| formula | symmetry | system | functional | remark | principal HFCC A(⁷⁵As), smallest in magnitude [MHz] | ⁷⁵As hyperfine principal component A_2 (ordered by magnitude) [MHz] | ⁷⁵As principal hyperfine coupling constant of largest magnitude [MHz] |
|---|---|---|---|---|---|---|---|
| zinc-blende GaAs | F-43m | Sn on As's site, charge 0, spin 1/2, about C1 symmetry, nucleus: As with 4 Ga at 2.45 to 2.48 Å, 3.98 Å from the atom with the most spin | DFT-HSE06 | probably depends on the cell's size; sensitive to the k-mesh; the isotropic part lacks core polarization; in a test radical the isotropic part was over 25% off the all-electron value | -0.46 | 0.69 | 61.8 |